Calculated properties

With r2SCAN+D3(BJ), we obtain for ZrH2S2 (space group C2/m) (remark: doubtful) a lattice constant a of 6.358 Å and a lattice constant c of 8.297 Å.
With r2SCAN+D4+SOC, we obtain for a (100) slab of Ga5Al7 intermetallic (space group C2/m) (13.1 Å film) a work function of 4.28 eV.
With MACE-MPA-0 (machine-learned potential), we obtain for a (100) slab of Sc6RuCo intermetallic (space group I4/mmm) (4.4 Å film) a surface energy of 1.06 J/m².
Calculations on Mo-site Cd in MoN (molybdenum mononitride) (space group P3m1) (1 in 18) with r2SCAN yield a density of states within about 0.4 eV of the Fermi level of 0.504 states/eV per atom.